First-principles data

Q: What does HSE06-D3(BJ)//r²SCAN+rVV10 with a ωB97M-V cluster correction give for the reaction O-H* + SiH2Me2 → O-SiHMe2* + H2 (first ligand exchange) on SiO2 (amorphous, OH coverage 4.1 nm⁻²) (computational cell spanning 1.45 nm^2) (remark: r2SCAN+rVV10 missed its lab check on barriers; one patch of a glass that a learned potential made)?
A: The activation barrier (from the adsorbed state) is 1.82 eV, the transition-state energy (relative to the separated reactants) is 1.13 eV, the reverse barrier (from the adsorbed products) is 2.50 eV and the overall barrier (largest rise from any state to a later one, desorption included) is 1.82 eV.